First-principles data

Calculations on a Sn-for-Al substitution (Sn_Al) (next to 6 Al and 6 Cu) in intermetallic Ni3Cu3Al2 (space group P3m1, #156) (with 25% tin) with PBEsol+SOC yield a near-Fermi-level density of states (DOS, window half-width ≈ 0.4 eV) of 0.823 states/eV per atom, a total spin magnetic moment of the cell of 2.652 μB, a max. atomic spin moment ms of 0.625 μB and a maximum absolute m_orb over all atomic sites of 0.061 μB. With PBEsol, we obtain for a neutral vacant Sn site (Va_Sn) (site 2 of 3) in intermetallic AuCu5Sn3Bi3 (space group P3m1, #156) (cell size N_atoms = 36) a near-Fermi-level density of states (DOS, window half-width ≈ 0.4 eV) of 0.383 states/eV per atom. Calculations on a S-for-Se substitution (S_Se) (site 2 of 2) in 4Hb-tantalum diselenide (substituted fraction x = 1/32) with rVV10 (remark: doubtful: the cell isn't fully relaxed) yield a near-Fermi-level density of states (DOS, window half-width ≈ 0.4 eV) of 0.571 states/eV per atom. Calculations on a neutral Rh vacancy in Mo2IrRh (space group Pmm2) (32-atom cell) with r2SCAN+SOC yield a near-Fermi-level density of states (DOS, window half-width ≈ 0.4 eV) of 0.780 states/eV per atom. With r2SCAN+SOC, we obtain for ordered W0.2Mo0.8Ge2 (space group Fmmm, #69) a near-Fermi-level density of states (DOS, window half-width ≈ 0.4 eV) of 0.208 states/eV per atom. Calculations on Ti7VC2N6 (space group P1, #1) with LDA yield a near-Fermi-level density of states (DOS, window half-width ≈ 0.4 eV) of 0.408 states/eV per atom. Calculations on intermetallic Ni16CrIn15 (space group Fm-3m, #225) with PBEsol yield a near-Fermi-level density of states (DOS, window half-width ≈ 0.4 eV) of 0.529 states/eV per atom, a spin polarization around the Fermi energy of 0.87 % and a max. atomic spin moment ms of 3.106 μB. With SOGGA, we obtain for a neutral vacant In site (Va_In) in Ca3PdIn3Ge2 (calcium palladium indium germanide) (space group P31m, #157) (cell size N_atoms = 27) a near-Fermi-level density of states (DOS, window half-width ≈ 0.4 eV) of 0.431 states/eV per atom.